Computed values

HSE06 on r²SCAN geometries gives an O atom (bonded to 1 In, 2 Ga and 1 Zn; 3.65 Å from the defect) at an O vacancy holding one H (charge -1; as H on metal; the missing O was bonded to 1 In, 1 Ga and 2 Zn; nearest metals Ga at 1.7 Å, Zn at 2.0 Å, Zn at 2.4 Å, In at 3.1 Å and Ga at 3.2 Å) in amorphous InGaZnO4 (remark: such values missed their lab check; a learned potential made the glass; it may ionize in a larger cell; metals trap two of the electrons, and in HSE06 such forms are almost never as stable as charge +1) a C_Q(¹⁷O) of -2.76 MHz.